Calculated properties

Formula; Symmetry; System; Functional; Remark; Result; expt.
SrCa2Ga; P4/mmm; -; DFT-PBEsol; -; K0 22 GPa; -
In5P2AsNSb; Cm; -; DFT-PBEsol; -; calculated E_gap 0.00 eV; -
FeAgNi; I4mm; -; BLYP; -; "density of states within about 0.2 eV of the Fermi energy 0.961 states/eV per atom; average Fermi velocity 3.076 10⁵ m/s; spin polarization ratio near the Fermi energy -68.85 %; largest local magnetic moment (spin contribution) 2.669 Bohr magnetons"; -
MgGa4O7; C2/c; at 1.5 GPa; DFT-HSE06; -; calculated minimum direct energy gap 4.568 eV; -
SiGe; Pmma; -; DFT-HSE06; -; calculated minimum direct energy gap 1.195 eV; -
BaZrP2; R-3m; -; PET-OMat-S (machine-learned potential); -; V/N 25.1 Å³ per atom; -
SrCa2As2; P-3m1; +2.4% biaxial strain in the (0001) plane; DFT-PBEsol; without LO-TO splitting; highest phonon wavenumber at q = 0 (without LO–TO splitting) 203 cm⁻¹; -
KCu3O2; P-3m1; on the lattice of RbCu3O2; PBE0-1/3; -; calculated E_gap 4.07 eV; -
Hg6S3SeTe2; P3m1; -; DFT (LDA); -; V/N 28.2 Å³ per atom; -
La3YBi4; Cmmm; +4.5% shear strain between [100] and [001]; DFT-PBEsol; -; lowest zone-center optical phonon frequency (negative if imaginary) 44.18 cm⁻¹; -
YGa2AlN4; I-4; -; r2SCAN+rVV10; -; mh* (harmonic average over directions) 1.726 m0; -
RbNa5P2; P3m1; -; DFT (LDA); doubtful: it includes the strain energy of another functional's geometry; ΔEf -0.32 eV atom⁻¹; -
tetragonal zircon BiVO4; I41/amd; -0.8% uniaxial strain along [100]; DFT-HSE06; -; "lattice constant c 6.424 Å; crystal density 6.311 g/cm³; mean nearest-neighbour (NN) spacing 1.813 Å; shortest V–X distance (X in the first shell) 1.700 Å; longest V bond length in the first coordination shell 1.701 Å; strain averaged over the two transverse directions 0.167 %"; "unstrained BiVO4 (dreyerite, I41/amd): density = 6.25 g/cm³ (X-ray); unstrained BiVO4 (dreyerite, zircon type, I41/amd): a = 7.303, c = 6.458 Å"
Lu2Cl3I3; P-6; -; DFT-r2SCAN; -; "lowest zone-center optical phonon frequency (negative if imaginary) 28.53 cm⁻¹; average ε∞ 3.550; mean long-wavelength refractive index 1.884"; -
HfTiS6; Pm; -; rVV10; -; V/N 20.1 Å³ per atom; -
Sc2TiGa; P4/mmm; -; r2SCAN+SOC; -; V/N 19.7 Å³ per atom; -
MgCo2B2; I4/mmm; -; MACE-MPA-0 (machine-learned potential); -; V/N 9.7 Å³ per atom; -
Bi3AsSe6; R3m; +2% biaxial strain in the (0001) plane, other dimensions held; r2SCAN+D3(BJ); without LO-TO splitting; highest phonon wavenumber at q = 0 (without LO–TO splitting) 196 cm⁻¹; -
CuMoO4-III; -; -4.5% biaxial strain in the (010) plane; DFT-PBEsol; "not the ground state; doubtful"; ⟨σ∥⟩ (tension positive) -9.391 GPa; -
TiMoCu; P4/nmm; +0.75% biaxial strain in the (100) plane; DFT-HSE06; -; density of states within about 0.2 eV of the Fermi energy 0.383 states/eV per atom; -
CdSiN2; I-42d; +2.4% biaxial strain in the (001) plane, other dimensions held; DFT-r2SCAN; -; "mean nearest-neighbour (NN) spacing 1.910 Å; shortest Cd–X distance (X in the first shell) 2.333 Å; longest Cd bond length in the first coordination shell 2.333 Å"; -
La2PtSe; R-3m; -; r2SCAN+SOC; -; ΔEf -1.71 eV atom⁻¹; -
NaIF6; R-3; -; vdW-DF-C09; -; V/N 14.4 Å³ per atom; -
BaSrCdSb2; Cmc21; -; DFT-PBEsol; -; "polycrystalline shear wave velocity 1.872 km/s; Debye temperature from elastic constants 190.8 K"; -